First-principles data

[hybrid DFT (HSE06)] MoSiGe [P3₂12] (remark: doubtful: it includes the strain energy of another functional's geometry): alloy formation enthalpy from the P6222 parent compounds MoSi₂ and MoGe₂ = 30.06 meV/atom